First-principles data

Within TM, Na2Se (Pn-3m) is found to have a conduction-band effective mass of 0.31 m0.